Within r²SCAN+rVV10, MgSe [Pmmn] is found to have a number of electrons in occupied 4p states per Se atom of 5.4 and an occupied Se 4p band center relative to the valence band maximum of -1.33 eV.

Pd5Sn2 [Cccm] was studied in r²SCAN, where its number of electrons in occupied 4d states per Pd atom equals 9.4, its barycentre of the filled part of the Pd 4d band referenced to the Fermi energy equals -2.94 eV, its number of electrons in occupied 5s states per Sn atom equals 1.4, its barycentre of the filled part of the Sn 5s band referenced to the Fermi energy equals -7.92 eV, its number of electrons in occupied 5p states per Sn atom equals 2.5 and its barycentre of the filled part of the Sn 5p band referenced to the Fermi energy equals -3.96 eV.

Within r²SCAN, La6Ag2C [P2_1/c, no. 14] is found to have a number of electrons in occupied 2p states per C atom of 3.0 and a barycentre of the filled part of the C 2p band referenced to the Fermi energy of -2.10 eV.

Within r²SCAN, Na2Li3CuO4 [C2/m] is found to have a number of electrons in occupied 3d states per Cu atom of 9.0, an occupied Cu 3d band center relative to the valence band maximum of -3.05 eV, a number of electrons in occupied 2p states per O atom of 5.3 and an occupied O 2p band center relative to the valence band maximum of -1.82 eV.

Within r²SCAN+U, Ba2CaCu2ZnO6 [P4/mmm] is found to have a number of electrons in occupied 5p states per Ba atom of 5.9, an occupied Ba 5p band center relative to the valence band maximum of -11.69 eV, a number of electrons in occupied 3d states per Cu atom of 9.2, an occupied Cu 3d band center relative to the valence band maximum of -4.00 eV, a number of electrons in occupied 3d states per Zn atom of 9.8 and an occupied Zn 3d band center relative to the valence band maximum of -7.42 eV.

Mg2Mn(PO4)2 [P21/c] was studied in r²SCAN+U, where its number of electrons in occupied 3d states per Mn atom equals 5.2, its occupied Mn 3d band center relative to the valence band maximum equals -1.95 eV, its number of electrons in occupied 3p states per P atom equals 1.0, its occupied P 3p band center relative to the valence band maximum equals -6.32 eV, its number of electrons in occupied 2p states per O atom equals 5.2 and its occupied O 2p band center relative to the valence band maximum equals -4.09 eV.

Tl4Y3PaTe8 [R-3m, no. 166] was studied in r²SCAN+rVV10, where its number of electrons in occupied 6s states per Tl atom equals 1.9, its barycentre of the filled part of the Tl 6s band referenced to the Fermi energy equals -6.12 eV, its number of electrons in occupied 6p states per Tl atom equals 1.0, its number of electrons in occupied 4d states per Y atom equals 1.9, its number of electrons in occupied 6d states per Pa atom equals 2.3 and its number of electrons in occupied 5f states per Pa atom equals 2.0.

Within r²SCAN, Sc2HfRu3Ge3 [Amm2, no. 38] is found to have a number of electrons in occupied 3d states per Sc atom of 1.9, a barycentre of the filled part of the Sc 3d band referenced to the Fermi energy of -2.30 eV, a number of electrons in occupied 5d states per Hf atom of 3.0, a barycentre of the filled part of the Hf 5d band referenced to the Fermi energy of -2.82 eV, a number of electrons in occupied 4d states per Ru atom of 7.4 and a barycentre of the filled part of the Ru 4d band referenced to the Fermi energy of -2.51 eV.